Simulation summary

- reaction Rh(C2H4)2(acac)* → Rh(C2H4)2* + acac* on Rh(111) precovered with 5.7 NH per nm², 1.57 nm² cell, acac: acetylacetonate: rev-vdW-DF2 (remark: the barrier may be far too high, as the path may not begin at the reactant's lowest pose) d_TS(Rh-O), breaking bond 2.38 Å, TS imaginary mode frequency with a frozen slab (absolute value) 57 1/cm, Q_ads^TS (Bader, net) -0.65 e, change in forward activation energy on including zero-point energy -0.12 eV